Relaxed structures from a DFT study of Si on Al's site at the Al core of the 90° Shockley partial in AlAs (F-43m)

They can include metastable forms and reference structures, such as a clean host or a free molecule. Learned potentials proposed many of the starting structures, and made any amorphous part.

The defect in the dipole's cell (Al287As288Si, charge +1), relaxed in r2SCAN:
576
Lattice="19.6482 -19.728 0.0167 22.0094 19.728 -0.0284 0 0 16.0645" pbc="T T T"
Al 18.008 -12.731 0.009
As 10.99 -10.265 0.022
As 17.978 -10.265 0.007
Al 20.303 -9.451 0.005
As 20.343 -6.987 0.006
As 27.23 -7.005 0.003
Al 22.663 -6.163 0.003
Al 29.539 -6.221 0.024
Al 8.61 -6.128 0.014
As 29.605 -3.753 0.019
As 36.277 -3.799 -0.007
As 8.511 -3.671 0.013
As 15.854 -3.688 0.001
As 22.796 -3.698 0.001
Al 3.812 -2.864 0.008
Al 18.22 -2.875 0.002
As 18.594 -0.429 -0.003
Al 1.099 0.419 0.01
Al 7.955 0.412 0.039
As 35.475 2.833 0.009
As 21.206 2.878 -0.003
As 14.402 2.966 0.006
Al 16.714 3.738 0.006
Al 23.537 3.718 -0.005
Al 37.801 3.71 -0.016
As 30.654 6.118 0.039
As 16.742 6.179 0.009
As 23.64 6.175 0.001
Al 19.047 6.992 0.002
Al 25.971 6.991 0.006
Al 32.992 6.973 0.004
As 12.157 9.418 -0.009
As 19.063 9.444 0.008
As 26.002 9.454 0.001
Al 14.458 10.214 0.03
Al 21.366 10.279 -0.002
Al 28.329 10.281 0.012
As 21.322 12.739 -0.007
As 28.299 12.746 -0.007
Al 16.72 13.481 -0.002
Al 23.63 13.566 -0.012
As 23.511 16.026 -0.025
Al 18.884 16.829 -0.023
As 3.437 -0.417 0.068
Al 30.639 3.636 0.1
As 14.43 12.66 0.075
Al 31.921 -3.023 0.232
Si 13.984 0.638 0.263
As 32.476 -0.613 0.745
Al 11.656 0.602 1.336
As 12.249 -3.586 1.848
As 34.778 -0.618 1.75
Al 12.19 -6.074 1.949
As 28.852 -0.476 1.944
Al 24.379 0.429 1.937
As 10.994 2.92 1.896
As 16.978 -16.842 2.011
Al 19.292 -16.012 2.015
As 19.174 -13.554 2.014
As 26.065 -13.526 1.989
Al 14.481 -12.76 2.019
Al 21.486 -12.735 2.012
As 14.477 -10.276 2.013
As 21.452 -10.276 2.011
As 28.338 -10.281 1.997
Al 30.652 -9.529 2.011
Al 9.829 -9.401 2.034
Al 16.814 -9.446 2.017
Al 23.759 -9.45 2.011
As 30.644 -7.095 2.017
As 16.857 -6.972 2.021
As 23.79 -6.992 2.01
As 9.84 -6.907 2.02
Al 19.198 -6.162 2.015
Al 26.1 -6.188 2.007
As 5.03 -3.669 2.025
As 19.335 -3.697 2.021
As 26.198 -3.725 2.003
Al 35.149 -3.051 2.018
Al 21.677 -2.862 2.005
Al 28.504 -2.936 2.018
Al 14.675 -2.816 1.967
As 15.246 -0.369 2.018
As 22.026 -0.41 1.99
Al 4.644 0.425 2.048
Al 17.564 0.436 2.017
Al 39.32 0.434 1.967
As 4.229 2.87 1.996
As 17.784 2.883 2.02
As 24.701 2.878 1.994
Al 34.2 3.588 2.02
Al 20.092 3.715 2.011
Al 27.067 3.683 2.004
Al 6.49 3.756 1.961
Al 13.242 3.803 2.006
As 34.151 6.085 2.003
As 13.304 6.229 2
As 20.183 6.169 2.011
As 27.145 6.152 2.01
Al 8.712 7.008 1.956
Al 15.612 6.989 2.02
Al 22.494 7.004 2.009
As 15.615 9.429 2.033
As 29.516 9.45 2.021
As 22.524 9.464 2.008
Al 17.911 10.252 2.017
Al 24.842 10.292 2.008
As 17.868 12.705 2.017
As 24.811 12.756 2
Al 20.158 13.547 2.002
Al 27.132 13.594 2.004
As 20.037 16.006 1.986
Al 22.324 16.85 1.982
As 21.989 19.305 1.982
Al 32.934 -6.312 2.125
Al 7.354 -2.793 2.056
Al 29.49 6.964 2.051
As 7.03 -0.344 2.167
As 31.768 2.783 2.155
As 32.891 -3.875 2.268
Al 31.081 0.412 2.479
As 11.826 -0.393 3.639
Al 11.199 -2.772 3.918
As 38.115 -0.424 3.917
Al 27.705 0.416 3.9
Al 35.738 0.418 3.887
Al 9.874 3.767 3.948
As 9.865 6.213 3.95
As 20.444 -16.849 4.021
Al 22.745 -16.022 4.024
As 15.679 -13.563 4.022
As 22.63 -13.566 4.02
Al 18.006 -12.736 4.021
Al 24.928 -12.743 4.013
As 10.994 -10.272 4.034
As 17.98 -10.272 4.021
As 24.885 -10.291 4.016
Al 20.304 -9.454 4.019
Al 27.189 -9.499 4.009
Al 13.319 -9.4 4.013
As 27.186 -7.059 4.016
As 20.344 -6.992 4.019
As 13.339 -6.906 3.991
Al 29.501 -6.345 4.025
Al 22.661 -6.164 4.016
Al 15.693 -6.106 4.016
Al 8.685 -6.008 4.033
As 29.492 -3.924 4.01
As 36.283 -3.775 4.048
As 22.788 -3.703 4.013
As 15.794 -3.622 4.022
As 8.716 -3.488 4.034
Al 3.792 -2.871 4.023
Al 18.189 -2.853 4.022
Al 25.107 -2.88 4.007
As 3.446 -0.419 4.012
As 25.403 -0.423 3.979
Al 1.124 0.425 3.995
Al 20.913 0.425 4.021
As 28.217 2.84 4.034
As 14.341 2.881 3.985
As 21.216 2.876 4.016
As 35.454 2.86 4.008
As 7.572 3.009 3.99
Al 16.64 3.702 4.022
Al 23.547 3.713 4.006
Al 37.797 3.703 3.985
As 16.73 6.154 4.026
As 23.653 6.177 4.012
Al 12.158 7.007 4.011
Al 19.034 6.978 4.02
Al 25.983 7.004 4.015
Al 32.994 6.963 4.018
As 12.153 9.443 4.016
As 19.058 9.433 4.02
As 26.026 9.476 4.012
Al 14.465 10.204 4.049
Al 21.359 10.272 4.016
Al 28.357 10.322 4.021
As 21.317 12.731 4.01
As 28.362 12.81 4.006
Al 16.722 13.496 4.033
Al 23.623 13.56 4.005
As 23.498 16.018 3.992
Al 18.88 16.85 3.985
As 18.557 -0.408 4.072
Al 14.09 0.423 4.059
As 30.651 6.112 4.082
As 14.448 12.639 4.091
Al 30.626 3.629 4.151
Al 31.702 -3.048 4.271
Al 8.043 0.608 4.26
As 31.188 -0.627 4.805
Al 10.372 0.604 5.352
As 28.876 -0.623 5.781
As 34.807 -0.482 5.927
Al 39.302 0.422 5.935
As 10.992 2.928 5.932
As 16.959 -16.85 6.023
Al 19.28 -16.021 6.028
As 19.165 -13.561 6.032
As 26.066 -13.527 6.033
Al 14.515 -12.719 6.03
Al 21.48 -12.743 6.03
As 21.443 -10.282 6.03
As 28.342 -10.286 6.014
As 14.493 -10.247 6.017
Al 23.751 -9.46 6.022
Al 30.65 -9.511 6.044
Al 9.831 -9.402 6.041
Al 16.825 -9.428 6.023
As 16.862 -6.959 6.015
As 23.774 -7.005 6.027
As 9.842 -6.908 6.036
Al 19.202 -6.157 6.024
Al 26.085 -6.218 6.026
Al 12.188 -6.061 6.018
As 26.157 -3.765 6.025
As 5.009 -3.7 6.021
As 19.337 -3.697 6.022
As 12.248 -3.568 6.016
Al 28.467 -3.044 6.008
Al 21.677 -2.864 6.022
Al 35.125 -2.947 6.038
Al 7.321 -2.808 6.027
As 22.028 -0.415 6.025
Al 24.351 0.441 6.003
As 4.221 2.876 6.02
As 17.756 2.869 6.028
As 24.683 2.888 6.022
Al 13.271 3.735 6
Al 20.072 3.7 6.021
Al 27.037 3.707 6.02
Al 6.493 3.754 6.025
As 13.296 6.182 6.007
As 20.179 6.16 6.025
As 27.136 6.17 6.029
As 34.199 6.164 6.025
Al 8.72 6.996 5.973
Al 15.598 6.976 6.036
Al 22.491 6.993 6.02
As 22.522 9.454 6.022
As 29.513 9.466 6.035
Al 17.911 10.24 6.03
Al 24.839 10.279 6.02
As 17.878 12.689 6.029
As 24.802 12.741 6.011
Al 20.16 13.554 6.015
Al 27.121 13.573 6.009
As 20.038 16.017 5.997
Al 22.327 16.858 5.998
As 22.005 19.317 5.971
As 30.643 -7.072 6.053
Al 32.943 -6.304 6.111
Al 14.659 -2.791 6.065
As 6.752 -0.409 6.095
Al 4.476 0.415 6.058
Al 17.383 0.425 6.079
Al 34.278 3.699 6.051
Al 29.478 6.987 6.065
As 15.612 9.42 6.055
As 32.909 -3.863 6.198
As 14.999 -0.346 6.188
As 31.946 2.835 6.174
Al 32.595 0.455 6.49
As 10.229 -0.407 7.654
Al 10.833 -2.786 7.93
Al 27.94 0.42 7.916
Al 35.963 0.398 7.887
Al 9.883 3.763 7.944
As 20.435 -16.852 8.038
Al 22.735 -16.022 8.04
As 15.681 -13.553 8.041
As 22.634 -13.561 8.037
Al 18.007 -12.725 8.041
Al 24.924 -12.703 8.028
As 17.975 -10.257 8.039
As 24.9 -10.253 8.031
Al 27.212 -9.464 8.023
Al 13.325 -9.425 8.03
Al 20.301 -9.446 8.037
As 20.337 -6.981 8.039
As 27.231 -7.008 8.034
As 13.366 -6.949 8.005
Al 22.659 -6.159 8.035
Al 8.61 -6.126 8.047
Al 15.714 -6.14 8.033
As 36.278 -3.798 8.025
As 8.518 -3.669 8.046
As 15.847 -3.681 8.033
As 22.79 -3.694 8.034
Al 3.814 -2.863 8.039
Al 18.209 -2.866 8.037
Al 25.114 -2.865 8.026
As 18.579 -0.424 8.033
As 25.554 -0.418 7.954
As 38.266 -0.433 7.974
Al 1.101 0.419 8.042
Al 20.9 0.427 8.018
As 35.476 2.833 8.041
As 7.63 2.877 8.005
As 21.203 2.877 8.032
As 28.246 2.86 8.006
As 14.415 3.014 8.025
Al 23.532 3.717 8.028
Al 37.802 3.711 8.017
Al 16.696 3.765 8.037
As 9.858 6.205 7.978
As 16.76 6.203 8.042
As 23.64 6.175 8.033
Al 12.161 6.983 8.015
Al 19.057 7.007 8.035
Al 25.97 6.991 8.039
Al 32.991 6.975 8.036
As 12.157 9.42 8.024
As 19.071 9.457 8.04
As 26.003 9.454 8.033
Al 21.371 10.286 8.03
Al 28.329 10.281 8.044
As 21.325 12.744 8.025
As 28.3 12.746 8.026
Al 16.721 13.482 8.031
Al 23.633 13.569 8.02
As 23.513 16.028 8.007
Al 18.884 16.83 8.009
As 10.991 -10.263 8.054
Al 29.541 -6.225 8.057
As 29.606 -3.755 8.052
As 3.439 -0.416 8.099
Al 7.936 0.404 8.058
Al 30.638 3.636 8.132
As 30.654 6.118 8.071
Al 14.458 10.216 8.063
As 14.431 12.662 8.108
Al 31.922 -3.024 8.264
Al 13.982 0.62 8.296
As 32.477 -0.614 8.777
Al 11.649 0.603 9.374
As 34.779 -0.618 9.782
As 12.256 -3.577 9.885
As 10.971 2.926 9.945
As 16.98 -16.841 10.044
Al 19.294 -16.011 10.047
As 19.174 -13.552 10.045
As 26.067 -13.528 10.02
Al 21.487 -12.735 10.043
As 14.477 -10.274 10.044
As 21.452 -10.275 10.041
As 28.339 -10.282 10.028
Al 30.655 -9.534 10.047
Al 23.76 -9.45 10.041
As 23.789 -6.992 10.04
Al 19.192 -6.156 10.05
Al 26.1 -6.19 10.038
Al 12.19 -6.062 9.982
As 26.197 -3.726 10.033
Al 21.669 -2.859 10.04
Al 28.503 -2.937 10.049
Al 14.693 -2.811 10.025
As 28.851 -0.477 9.974
As 22.016 -0.408 10.025
Al 24.371 0.43 9.97
Al 39.323 0.434 10.001
As 4.227 2.869 10.027
As 17.776 2.873 10.043
As 24.699 2.878 10.026
Al 20.079 3.71 10.043
Al 27.066 3.683 10.036
Al 6.489 3.754 9.989
Al 13.231 3.797 10.001
As 34.151 6.086 10.034
As 13.3 6.229 10.041
As 20.184 6.167 10.043
As 27.145 6.152 10.042
Al 8.715 7.006 9.985
Al 15.607 6.99 10.048
Al 22.493 7.003 10.042
As 22.525 9.464 10.04
Al 17.91 10.254 10.048
Al 24.842 10.292 10.04
As 17.869 12.707 10.049
As 24.811 12.756 10.032
Al 20.158 13.549 10.034
Al 27.132 13.594 10.035
As 20.038 16.007 10.019
Al 22.326 16.851 10.014
As 21.993 19.306 10.016
Al 14.481 -12.758 10.05
Al 9.83 -9.399 10.066
Al 16.811 -9.437 10.051
As 30.645 -7.098 10.051
As 16.851 -6.962 10.059
As 9.841 -6.906 10.053
As 5.03 -3.67 10.056
As 19.326 -3.691 10.057
Al 35.15 -3.051 10.051
Al 7.355 -2.794 10.085
As 15.27 -0.416 10.127
Al 4.645 0.424 10.081
Al 17.544 0.416 10.071
Al 34.201 3.589 10.052
Al 29.49 6.964 10.083
As 15.615 9.431 10.066
As 29.517 9.45 10.053
Al 32.934 -6.313 10.158
As 7.028 -0.345 10.198
As 31.768 2.783 10.187
As 32.891 -3.875 10.3
Al 31.081 0.412 10.51
As 11.787 -0.396 11.693
As 38.115 -0.424 11.949
Al 27.705 0.415 11.93
Al 35.738 0.418 11.919
Al 24.929 -12.744 12.044
As 24.886 -10.292 12.047
Al 20.304 -9.455 12.05
Al 27.189 -9.499 12.039
Al 13.318 -9.401 12.045
As 27.186 -7.059 12.047
As 20.344 -6.992 12.049
As 13.337 -6.908 12.023
Al 22.661 -6.164 12.047
As 29.492 -3.924 12.041
As 22.788 -3.703 12.043
Al 25.107 -2.881 12.038
Al 11.191 -2.77 11.952
As 3.454 -0.418 12.05
As 25.404 -0.424 12.009
Al 1.129 0.424 12.03
As 14.33 2.87 11.998
As 21.215 2.876 12.047
As 35.454 2.86 12.04
As 7.563 3.01 12.025
Al 16.63 3.695 12.036
Al 23.546 3.713 12.038
Al 37.798 3.703 12.017
Al 9.86 3.783 11.967
As 9.859 6.226 11.99
As 23.652 6.176 12.045
Al 12.159 7 12.048
Al 19.031 6.976 12.048
Al 25.982 7.003 12.047
Al 32.994 6.963 12.05
As 26.025 9.475 12.045
Al 21.358 10.271 12.048
As 21.316 12.73 12.042
As 28.36 12.808 12.038
Al 23.622 13.56 12.037
As 23.498 16.018 12.024
Al 18.88 16.85 12.017
As 20.445 -16.85 12.054
Al 22.747 -16.024 12.056
As 15.679 -13.563 12.053
As 22.631 -13.568 12.051
Al 18.007 -12.736 12.052
As 10.993 -10.274 12.066
As 17.98 -10.272 12.051
Al 29.501 -6.345 12.057
Al 15.692 -6.108 12.068
Al 8.682 -6.011 12.063
As 36.284 -3.776 12.081
As 15.789 -3.628 12.089
As 8.711 -3.494 12.066
Al 3.793 -2.872 12.054
Al 18.182 -2.849 12.064
As 18.564 -0.406 12.126
Al 14.057 0.414 12.083
Al 20.917 0.425 12.068
As 28.217 2.839 12.065
As 16.726 6.149 12.053
As 30.651 6.111 12.114
As 12.154 9.438 12.056
As 19.056 9.43 12.052
Al 14.465 10.203 12.082
Al 28.355 10.321 12.053
As 14.448 12.638 12.125
Al 16.722 13.495 12.066
Al 30.626 3.629 12.183
Al 31.702 -3.048 12.302
Al 8.035 0.61 12.292
As 31.188 -0.627 12.836
Al 10.358 0.601 13.387
As 28.877 -0.622 13.812
As 14.493 -10.25 14.049
As 28.339 -10.28 14.05
Al 28.468 -3.043 14.038
As 34.806 -0.483 13.958
Al 24.362 0.44 14.037
Al 39.301 0.422 13.966
As 10.97 2.928 13.957
Al 13.251 3.705 14.003
As 13.299 6.156 14.05
Al 8.714 7.004 14.008
As 24.801 12.74 14.044
Al 20.159 13.552 14.048
Al 27.12 13.571 14.041
As 20.038 16.015 14.029
Al 22.327 16.857 14.03
As 22.005 19.316 14.003
As 16.959 -16.851 14.055
Al 19.281 -16.023 14.06
As 19.166 -13.562 14.063
As 26.063 -13.526 14.068
Al 14.515 -12.721 14.061
Al 21.48 -12.744 14.061
As 21.444 -10.284 14.06
Al 23.751 -9.461 14.053
Al 30.648 -9.508 14.077
Al 9.83 -9.406 14.073
Al 16.827 -9.437 14.058
As 30.642 -7.07 14.086
As 16.869 -6.971 14.054
As 23.775 -7.006 14.057
As 9.838 -6.913 14.068
Al 32.943 -6.304 14.144
Al 19.206 -6.162 14.058
Al 26.085 -6.219 14.057
Al 12.186 -6.074 14.051
As 26.159 -3.765 14.055
As 5.005 -3.701 14.054
As 19.343 -3.702 14.053
As 12.234 -3.583 14.05
Al 21.683 -2.867 14.055
Al 35.125 -2.948 14.07
Al 7.317 -2.813 14.056
Al 14.63 -2.805 14.126
As 6.767 -0.41 14.143
As 22.043 -0.419 14.06
Al 4.486 0.414 14.099
Al 17.392 0.439 14.127
As 4.221 2.874 14.056
As 17.754 2.874 14.05
As 24.686 2.888 14.053
Al 20.077 3.701 14.05
Al 27.039 3.706 14.052
Al 34.278 3.699 14.083
Al 6.49 3.755 14.059
As 20.175 6.159 14.056
As 27.136 6.169 14.061
As 34.199 6.163 14.057
Al 15.596 6.967 14.062
Al 22.49 6.992 14.052
Al 29.478 6.986 14.098
As 15.61 9.412 14.087
As 22.52 9.453 14.054
As 29.511 9.464 14.068
Al 17.909 10.234 14.061
Al 24.838 10.278 14.052
As 17.877 12.685 14.062
As 32.908 -3.863 14.23
As 31.946 2.834 14.206
As 14.956 -0.319 14.283
Al 32.595 0.455 14.521
As 10.264 -0.409 15.695
Al 27.946 0.42 15.948
Al 35.962 0.398 15.919
As 13.368 -6.956 16.037
Al 10.828 -2.803 15.962
As 25.562 -0.419 15.987
As 38.265 -0.435 16.005
Al 20.916 0.427 16.047
As 7.635 2.881 16.042
As 28.248 2.86 16.038
Al 9.883 3.772 15.968
As 9.855 6.21 16.013
Al 12.158 6.982 16.043
As 20.434 -16.852 16.071
Al 22.734 -16.022 16.074
As 15.681 -13.555 16.073
As 22.632 -13.561 16.07
Al 24.921 -12.701 16.062
As 24.898 -10.252 16.064
Al 27.209 -9.46 16.057
Al 13.326 -9.431 16.062
Al 15.717 -6.152 16.065
Al 25.12 -2.866 16.057
